Formula, Symmetry, System, Method, Density of states within about 0.4 eV of the Fermi energy [states/eV per atom]
CrMn6Ti5, Immm, at 2.5 GPa, r2SCAN, 0.926